La2MgGe6 (C2/m, No. 12) / r²SCAN / states at the Fermi level: 0.19 per eV per atom